DFT results

Compound  Space group  Case  Functional  Remark  Result
monoclinic Nb1 V2 W7  P2/m  (101)-oriented surface  r²SCAN  -  surface energy 3.58 J/m²
BaF<sub>2</sub>(111) [Fm-3m] deposited on ZrMo<sub>2</sub>O<sub>8</sub>(20-1) [C2/c]  -  -  r2SCAN+rVV10  -  work of separation 1.18 J/m²; shortest distance across 2.05 Å; interface dipole -2.34 eV
Pmmn CuTe(001) on P63/mmc BN(0001)  -  -  r2SCAN+rVV10  this method failed a lab check: work of separation  work of separation 0.315 J/m²
film of In<sub>4</sub>Se<sub>3</sub>(010) [Pnnm] on As<sub>2</sub>S<sub>3</sub>(010) [P2<sub>1</sub>/c]  -  -  r2SCAN+rVV10 with HSE06 band edges  -  valence offset (film less substrate) 1.90 eV; conduction offset (film less substrate) -0.185 eV
Rh on top of CdSe(0001)  -  -  r2SCAN with HSE06 band edges  this method failed a lab check: a barrier's change between two contacts on one III–V crystal; this method failed a lab check: a barrier's change between two nitrides or other such compounds on Si or Ge  electron barrier -0.151 eV; hole barrier 1.57 eV
monoclinic boron carbide  Cm  partner: Ag(001)  r2SCAN+rVV10  -  work of adhesion to Ag(001) by r2SCAN+rVV10 1.82 J/m²; wetting ratio with Ag(001) by r2SCAN+rVV10 0.71; energy of the interface with Ag(001) by r2SCAN+rVV10 3.49 J/m²
YScO<sub>3</sub>(001) [Pnma] deposited on CoF<sub>2</sub>(100) [P4<sub>2</sub>/mnm]  -  -  r2SCAN+rVV10  -  work of separation 2.39 J/m²; shortest distance across 1.92 Å; interface dipole -1.69 eV
In0.375Ga0.625As0.75P0.25/In0.5Al0.3125Ga0.1875P on GaAs(001)  -  -  HSE06 + SOC  -  electron barrier from the first layer into the second 0.428 eV; hole barrier from the first layer into the second 0.673 eV; calculated first layer's gap 1.10 eV; calculated second layer's gap 2.20 eV
film of SnO<sub>2</sub>(100) [P4<sub>2</sub>/mnm] on SrZrO<sub>3</sub>(001) [Pnma]  -  -  r2SCAN+rVV10 with HSE06 band edges  -  valence offset (film less substrate) 0.340 eV; conduction offset (film less substrate) -2.11 eV
tetragonal Hf2 O6 Pb1  P4<sub>2</sub>/mnm  -  r²SCAN  -  bulk modulus 195 GPa
P63/mmc Os(10-11) on P63mc GaN(10-10)  -  -  r2SCAN+rVV10  this method failed a lab check: work of separation  work of separation 2.89 J/m²
Fm-3m LiCl(100) on Pmc21 ScAlN2(010) [wurtzite (10-10)]  -  -  r2SCAN+rVV10  -  work of separation 0.939 J/m²; shortest distance across 2.02 Å; interface dipole 0.361 eV
Zr3P  Cmcm  (010) surface  r²SCAN  -  surface energy 1.79 J/m²
tetragonal Hf9 Sn2 Zn1  P4/mmm  -  r²SCAN  -  bulk modulus 113 GPa
P-31c Ti6O(0001) on F-43m GaSb(111)B, fit 2  -  -  r2SCAN+rVV10 with HSE06 band edges  this method failed a lab check: a barrier's change between two metals on one substrate  electron barrier 0.698 eV; hole barrier -0.0835 eV
FePt(101) [P4/mmm] deposited on TiO<sub>2</sub>(101) [P4<sub>2</sub>/mnm]  -  -  r2SCAN+rVV10  -  shortest distance across 1.89 Å; interface dipole 0.101 eV
In0.375Ga0.625As0.875Sb0.125/In0.125Al0.625Ga0.25As0.5Sb0.5 on InP(001)  -  -  HSE06 + SOC  -  electron barrier from the first layer into the second 0.975 eV; hole barrier from the first layer into the second 0.0472 eV; calculated first layer's gap 0.502 eV; calculated second layer's gap 1.52 eV
AlF<sub>3</sub>(10-14) [R-3c] deposited on AlP(110) [F-43m]  -  -  r2SCAN+rVV10  -  work of separation 1.00 J/m²; shortest distance across 1.85 Å; interface dipole 0.984 eV
Ta<sub>2</sub>O<sub>5</sub>(111)–TiN(001) interface  -  -  r2SCAN+rVV10  -  spacing 1.88 Å
Ru on top of InP(001)  -  -  r²SCAN  -  interface energy 0.393 J/m²
Sb<sub>2</sub>Te<sub>3</sub>(0001) [R-3m] deposited on Ga<sub>2</sub>O<sub>3</sub>(0001) [R-3c]  -  -  r2SCAN+rVV10  -  work of separation 0.417 J/m²; shortest distance across 2.92 Å; interface dipole -0.883 eV
orthorhombic ordered In<sub>0.75</sub>Ga<sub>0.25</sub>N  Pmn2<sub>1</sub>  (010)-oriented surface  r²SCAN  -  surface energy 1.50 J/m²
film of Al<sub>2</sub>TiO<sub>5</sub>(010) [Cmcm] on GaAs(110) [F-43m]  -  -  r2SCAN+rVV10 with HSE06 band edges  -  valence offset (film less substrate) -3.70 eV; conduction offset (film less substrate) -0.285 eV
Mg0.125Zn0.875O/Mg0.25Zn0.75O on Mg0.1875Zn0.8125O(0001)  -  -  HSE06 + SOC  this method failed a lab check: barrier for holes  hole barrier from the first layer into the second 0.109 eV